crystal	case	method	remark	molecular adsorption energy, E(surface + molecule) − E(surface) − E(molecule) [eV]
amorphous Si3N4 surface with 4.3 NH2 nm⁻² and 4.3 NH nm⁻²	bis(ethylcyclopentadienyl)ruthenium adsorbed on a full inhibitor layer of acetic acid (bound by AcOH + NH2* → C2H3O2* + NH3; 4.3 per nm²), less one molecule per cell,, cell footprint 1.16 nm²	HSE06-D3(BJ)//r²SCAN+rVV10	not checked against measurements; one patch of a glass that a learned potential made; the slab has a lower form	-0.97
TiN(111) slab with F adatoms filling all the positions that would continue the N sublattice	Mo(CO)6 adsorbed, cell footprint 0.93 nm²	r²SCAN+rVV10	not checked against measurements	-0.43
amorphous Al2O3 with 7.2 OH per nm², carrying the product of O-H* + WF6 → O-WF5* + HF	H2 adsorbed, 1.11 nm² cell	ωB97M-V//r²SCAN+rVV10	not checked against measurements; one patch of a glass that a learned potential made; the precursor's own reaction is doubtful; the slab has a lower form	-0.18
clean Ru(0001) surface	(1-ethyl-1,4-cyclohexadiene)(ethylbenzene)ruthenium adsorbed, cell footprint 1.01 nm²	r²SCAN+rVV10	crowded by its periodic images; the adsorbed molecule has a nearly broken bond	-3.40
amorphous SiO2 with 4.1 OH per nm²	tricarbonyl(trimethylenemethane)ruthenium adsorbed on a full inhibitor layer of HCOOH (bound by HCOOH + OH* → CHO2* + H2O; 4.1 per nm²), less one molecule per cell,, 1.45 nm² cell	optB88-vdW//r²SCAN+rVV10	not checked against measurements; one patch of a glass that a learned potential made; the slab has a lower form	-0.74
bare Cu(111)	tricarbonyl(2,3-dimethylbutadiene)ruthenium adsorbed on a full inhibitor layer of acetic acid (bound by AcOH → C2H3O2* + ½ H2; 6.7 per nm²), 1.48 nm² cell	optB88-vdW//r²SCAN+rVV10	not checked against measurements	-0.56
non-crystalline HfO2 with 6.7 surface OH groups per square nanometer	pyridine adsorbed, cell footprint 1.19 nm²	HSE06-D3(BJ)//r²SCAN+rVV10	not checked against measurements; one patch of a glass that a learned potential made	-1.48
clean W(110) surface	methoxo(methyl)bis(methylcyclopentadienyl)hafnium adsorbed, cell footprint 1.13 nm²	rev-vdW-DF2//r²SCAN+rVV10	this method missed its lab check on desorption; crowded by its periodic images; the adsorbed molecule has a nearly broken bond	-2.56
hydroxylated m-ZrO2(-111) surface (4.5 bridging OH/nm²)	MoO2Cl2 adsorbed on a full inhibitor layer of (dimethylamino)trimethylsilane (bound by SiMe3(NMe2) + H* → SiC3H9* + C2H7N; 3.0 per nm²), cell footprint 1.33 nm²	r²SCAN+rVV10	not checked against measurements	-0.29
bare Mo(110)	bis(ethylcyclopentadienyl)ruthenium adsorbed on a full inhibitor layer of acetylacetone (enol) (bound by Hacac → C5H7O2* + ½ H2; 3.3 per nm²), less one molecule per cell,, 1.54 nm² cell	rev-vdW-DF2//r²SCAN+rVV10	not checked against measurements	-0.73
amorphous MoO3 slab with a surface OH density of 4.1 per nm², modeling the native oxide on molybdenum	bis(acetylacetonato)dicarbonylruthenium adsorbed, cell footprint 1.46 nm²	rev-vdW-DF2//r²SCAN+rVV10	not checked against measurements; one patch of a glass that a learned potential made	-1.06
amorphous Ta2O5 with 4.7 OH per nm²	tetrakis(dimethylamido)hafnium adsorbed on a full inhibitor layer of acetic acid (bound by AcOH + OH* → C2H3O2* + H2O; 3.9 per nm²), less one molecule per cell,, 1.27 nm² cell	HSE06-D3(BJ)//r²SCAN+rVV10	not checked against measurements; one patch of a glass that a learned potential made; the slab has a lower form	-1.52